Calculated properties

Compound & Space group & Functional & Calculated lowest direct bandgap [eV] \\
\hline
LiSi$_{2}$BO$_{6}$ & I$\bar{4}$ & r2SCAN & 6.97 \\